Simulation summary

Crystal & System & Theory & Remark & Theoretical initial band gap E$_g$ of the thin slab with its surface states [eV] & ε$_{HOMO}$ of the starting slab relative to the vacuum level [eV] & Lowest unoccupied orbital energy of the unreacted slab on the vacuum scale [eV] & Theoretical thin-slab E$_g$ including surface states after reaction and desorption of any gaseous byproduct [eV] & Post-reaction HOMO level of the slab relative to E$_{vac}$ (any gaseous by-product removed) [eV] & E$_{LUMO}$ − E$_{vac}$ of the slab after reaction, with any gaseous byproduct removed [eV] \\
\hline
non-crystalline SiO$_2$ bearing 4.1 surface OH groups per nm² & reaction O-H* + SiH3(NsBu2) → O-SiH3* + HNsBu2 (first ligand exchange; NsBu2 = di-sec-butylamido), 1.45 nm² supercell & HSE06-D3(BJ)//r2SCAN+rVV10 & one patch of a glass that a learned potential made & 7.32 & -9.09 & -1.78 & 7.32 & -8.95 & -1.63 \\